Calculated properties

Compound	System	Functional	Remark	S 2p3/2 BE (vs. E_vac of the adsorbate-free surface, one-point calibration to experiment) [eV]
(101) face of alpha-cristobalite SiO₂ carrying 4.9 hydroxyls per square nanometre as single silanols	S atom (in C2H7NSSb; bonded to H and Sb) of the adsorbed product of the step O-Sb(NMe2)2* + H2S → O-Sb(NMe2)(SH)* + HNMe2 (earlier: Sb(NMe2)3 binds at O-H and loses NMe2 as HNMe2), surface coverage 0.61 nm⁻²	r2SCAN ΔSCF on r2SCAN+rVV10 geometries	its lab check passed, but had no case like this; the product may have lower forms; less sure, as electrons probably drifted into a level that the hole pulls down	168.49